Computed values

ScAl3N4 [Cm] / HSE06 / calculated E<sub>g</sub> (direct): 5.09 eV
orthorhombic Nd<sub>2</sub>Hf<sub>3</sub>O<sub>8</sub>Cl<sub>2</sub> [Pbcn] / HSE06 (remark: 4f levels left out) / calculated E<sub>g</sub> (direct): 6.26 eV
orthorhombic CsCuO<sub>2</sub> [Cmcm] / r²SCAN+U / calculated E<sub>g</sub> (direct): 1.80 eV
two-layer pseudowollastonite (monocalcium silicate) / HSE06 / calculated E<sub>g</sub> (direct): 6.58 eV